{"formula": "interstitial C near SiO₂ on the (0001)/(000-1) faces of 4H-SiC, model 3", "case": "3.6 Å into the 4H-SiC from interface 2, the C face, (000-1), of 4H-SiC against SiO2, bonded to 1 C + 3 Si at charge +2, bonded to 1 C + 3 Si at charge -2", "xc": "HSE", "remark": "one site in one model; this method missed its lab check", "Fermi contact term of the C1̄3 hyperfine interaction on the highest-spin-density atom, charge state +1 [MHz]": 57.7}